Calculated properties

compound; space group; functional; log moment slope with log volume; hydrostatic bulk modulus [GPa]
Sc₅ZrC₄; C2/m, No. 12; r²SCAN; 0.10; 117
V₃Te₂Se₄; P3m1, No. 156; r2SCAN+rVV10; 0.50; 30.6